Simulation summary

Within r2SCAN+rVV10, against HSE06's band edges, an interstitial hydrogen atom in Al5Ga4Sb9 (space group P3m1) is found to have a deepest defect level measured from the nearest band edge of 0.36 eV, a donor depth below Ec of 0.78 eV, an acceptor ionisation energy (EA − EV) of 0.36 eV and a ΔE_form(H_i, q = +1) at the VBM of 1.52 eV.
Ni2Fe3Sb4 (space group P42/m) was studied in DFT (r2SCAN), where its max. atomic moment equals 2.90 μB, its saturation magnetic polarisation Js equals 0.00 T, its magnitude of the spin polarization at the Fermi level equals 0.00 % and its ferromagnetic stabilization energy relative to the lowest competing magnetic order equals -4.2 meV per magnetic atom.